Calculated properties

MgWMo2Se6 (space group P1, triclinic) by r²SCAN+rVV10 => net magnetization 0.00 μ_B/atom
Ba2Sb2Te5 (space group P212121) by HSEsol => calculated minimum vertical gap between the valence and conduction bands 1.26 eV, calculated band gap including spin-orbit coupling 1.02 eV, crystallographic density D_x 6.02 g/cm^3, decomposition energy (negative if stable) 55 meV/atom
TlGaSe2 (thallium gallium diselenide) (space group C2/c, monoclinic) by r²SCAN+rVV10 => net magnetization 0.00 μ_B/atom
CsScO2 (space group I-42d, tetragonal) by diffusion Monte Carlo on cohesion (with LDA's fixed nodes) => cohesive energy E_coh from diffusion quantum Monte Carlo 5.43 eV per atom
Li4Mn(PO4)P (space group P-421m) by HSE06 => calculated VBM–CBM gap 2.34 eV
antiperovskite Mn3SnN (space group Pm-3m, cubic) by r²SCAN (remark: the magnetic order is undecided) => net magnetization 0.00 μ_B/atom [lab value: saturation moment per atom = 0.396 μB (perovskite, ferromagnetic, per Mn atom)]
LaYAl2O6 (space group Imm2, orthorhombic) by r²SCAN => bulk elastic modulus 202 GPa
Y2CoVN4 (space group Pmmm) by r²SCAN => ΔE_f -1.16 eV per atom
LaTh3Cr8Si8 (space group P4/mmm, tetragonal) by PBEsol => bulk elastic modulus 126 GPa
RuGe2 (space group C2/m, monoclinic) by r²SCAN+DMFT at 600 K with a fixed double counting => relative DMFT spectral weight of the magnetic ions at the poorer gap edge (taken as 0 for no gap or a gap set by a wide band) 0.00 %
Ni3RhSi4 (space group Pm, monoclinic) by r²SCAN => crystallographic density D_x 6.52 g/cm^3, decomposition energy (negative if stable) 4 meV/atom, crystal binding energy relative to isolated atoms 5.32 eV per atom, N(E_F) 0.24 per eV per atom
CdGa2O2 (space group Cmc2_1, orthorhombic) by r²SCAN => crystallographic density D_x 4.79 g/cm^3, decomposition energy (negative if stable) 181 meV/atom, crystal binding energy relative to isolated atoms 3.72 eV per atom
Mo2SiO6 (space group P2_1, monoclinic) by r²SCAN => net magnetization 0.00 μ_B/atom
MgFeMoO4 (space group Imma) by r²SCAN+U => volume per atom 11.2 Å³ per atom
NaGaSn (space group F-43m, cubic) by r²SCAN+rVV10 => volume per atom 23.7 Å³ per atom
RuAl2Si (space group I-4, tetragonal) by r²SCAN => ΔE_f -0.35 eV per atom